Within HSE06, Al3GaTe4 (space group Pm-3m) (remark: doubtful) is found to have a GaTe–AlTe mixing energy (Fm-3m endmembers as reference) of -12.49 meV atom⁻¹.